Simulation summary

Formula; System; Theory; Remark; Result
pristine α-Al2O3(0001); "surface Al atom (bonded to H and 3 O; 0.5 Å above the adsorbate-free surface's top heavy atom) beside reacted Si2H6 (split into H5Si2 (on O) and H (on Al)), 0.73 nm⁻² coverage"; r²SCAN+rVV10; other products may be lower; "r(Al-H) 1.62 Å; shortest Al-O bond distance 1.71 Å; distance from Al to its farthest bonded O neighbor 1.89 Å"
bare CoSi2(111), ending in a Si-Co-Si trilayer; "Al atom (in C3H10AlN; bonded to H and N, and to Co and Si of the surface) of reacted AlH3(NMe3) (split into C3H11AlN (on Co and Si) and H (on Co)), coverage 0.91 per nm²"; r²SCAN+rVV10; other products may be lower; "r(Al-H) 1.59 Å; r(Al-N) 2.04 Å; Al–Co bond length to the surface 2.33 Å; Al–Si bond length to the surface 2.56 Å; vertical offset Δz from the highest non-H atom of the pre-adsorption surface 1.7 Å"